First-principles data

* Au2RuO3 (P-31m): r²SCAN calculated band gap 0.00 eV
* GeBPO5 (P21/c): r²SCAN+rVV10 volume 11.5 Å³ per atom
* LiCaP (P63/mmc): LAK density 2.24 g/cm³, energy above competing phases 21 meV/atom
* LiAlHO (P-3m1): r²SCAN+rVV10 net magnetic moment 0.00 μB per atom
* LiBaCl3 (Pnma): r²SCAN0 calculated band gap 8.18 eV
* CuPI5 (P1): r²SCAN+rVV10 formation energy -0.08 eV per atom
* HoGaBr6 (C2/m): r²SCAN+rVV10 density 4.44 g/cm³, energy above competing phases 8 meV/atom
* ZrCoPd2 (P4/mmm): r²SCAN formation energy -0.56 eV per atom